ErLa2O4Cl (No. 123)
functional: SevenNet-l3i5 (machine-learned potential)
remark: not the ground state; without LO-TO splitting
highest zone-center phonon: 545 cm⁻¹

KIn6 (No. 221)
functional: LDA
remark: without LO-TO splitting
highest zone-center phonon: 250 cm⁻¹

Ta5Nb4 (No. 139)
functional: PET-OMat-S (machine-learned potential)
remark: without LO-TO splitting
highest zone-center phonon: 171 cm⁻¹

Mn4CoIr7 (C2)
functional: MACE-MPA-0 (machine-learned potential)
remark: not the ground state; without LO-TO splitting
highest zone-center phonon: 210 cm⁻¹

alpha-magnesium pyrovanadate (No. 14), -3% uniaxial strain parallel to [010]
functional: PBEsol
remark: without LO-TO splitting
highest zone-center phonon: 997 cm⁻¹

SrCo2Ga5 (No. 71)
functional: PET-OMat-S (machine-learned potential)
remark: without LO-TO splitting
highest zone-center phonon: 319 cm⁻¹

CaOF (No. 12)
functional: PBEsol
remark: without LO-TO splitting
highest zone-center phonon: 904 cm⁻¹

Ag2AuSn (No. 123)
functional: MACE-MPA-0 (machine-learned potential)
remark: without LO-TO splitting
highest zone-center phonon: 120 cm⁻¹

Rb2TiWN4 (No. 82)
functional: PBEsol0+SOC
remark: without LO-TO splitting
highest zone-center phonon: 1109 cm⁻¹

Pd7Cu (No. 139)
functional: PBEsol
remark: without LO-TO splitting
highest zone-center phonon: 235 cm⁻¹

Zr4Ru (No. 166)
functional: SevenNet-0 (machine-learned potential)
remark: doubtful: it relaxed to a cell whose proportions differ from the given one's by over 8%; without LO-TO splitting
highest zone-center phonon: 205 cm⁻¹

BaSrZr2O6 (Amm2)
functional: MACE-MPA-0 (machine-learned potential)
remark: without LO-TO splitting
highest zone-center phonon: 748 cm⁻¹

AgIn3P2Te2 (No. 115)
functional: PBEsol
remark: without LO-TO splitting
highest zone-center phonon: 301 cm⁻¹

C8H6O4 (P-1), at 4 GPa
functional: HSE06+D3(BJ)
remark: without LO-TO splitting
highest zone-center phonon: 3325 cm⁻¹

TiNb4 (C2/m)
functional: PBEsol
remark: without LO-TO splitting
highest zone-center phonon: 190 cm⁻¹

HgCdZn2TeSe3 (No. 6)
functional: SevenNet-0 (machine-learned potential)
remark: without LO-TO splitting
highest zone-center phonon: 186 cm⁻¹

Ba2TlPCl2 (P-6m2)
functional: LDA
remark: without LO-TO splitting
highest zone-center phonon: 252 cm⁻¹

C6H3I3 (No. 19), pressure: 3 GPa
functional: HSE06+D3
remark: without LO-TO splitting
highest zone-center phonon: 3214 cm⁻¹

Ti2CoCu (No. 139)
functional: PET-OMat-S (machine-learned potential)
remark: without LO-TO splitting
highest zone-center phonon: 253 cm⁻¹

MgCrCo2B4 (No. 47)
functional: PBEsol
remark: without LO-TO splitting
highest zone-center phonon: 915 cm⁻¹

Al4GaAs5 (I-4)
functional: GFN1-xTB (tight binding)
remark: without LO-TO splitting
highest zone-center phonon: 341 cm⁻¹

Ta2Si6C7Ge (No. 160)
functional: PET-OMAD-S (machine-learned potential)
remark: without LO-TO splitting
highest zone-center phonon: 849 cm⁻¹

FeCo2Zn (No. 225)
functional: BEEF-vdW
remark: without LO-TO splitting
highest zone-center phonon: 258 cm⁻¹

TaVGe (Imma)
functional: HSE06
remark: without LO-TO splitting
highest zone-center phonon: 438 cm⁻¹

TlH3Cu2S2O10 (No. 12)
functional: SevenNet-0 (machine-learned potential)
remark: without LO-TO splitting
highest zone-center phonon: 3532 cm⁻¹

Mg2NiCd (No. 225)
functional: PBEsol
remark: without LO-TO splitting
highest zone-center phonon: 264 cm⁻¹

Hg7S5SeTe (No. 160)
functional: Stillinger-Weber (force field)
remark: without LO-TO splitting
highest zone-center phonon: 343 cm⁻¹

Sr2PdPt5Al4 (No. 65)
functional: r2SCAN
remark: without LO-TO splitting
highest zone-center phonon: 399 cm⁻¹

Ba2FePbO6 (No. 123)
functional: MACE-MPA-0 (machine-learned potential)
remark: without LO-TO splitting
highest zone-center phonon: 638 cm⁻¹

Lu6Al2O (No. 225)
functional: MACE-MPA-0 (machine-learned potential)
remark: without LO-TO splitting
highest zone-center phonon: 275 cm⁻¹

potassium oxide (No. 136)
functional: LDA
remark: without LO-TO splitting
highest zone-center phonon: 300 cm⁻¹

HfFeCd4 (No. 216)
functional: PBEsol
remark: not the ground state; without LO-TO splitting
highest zone-center phonon: 280 cm⁻¹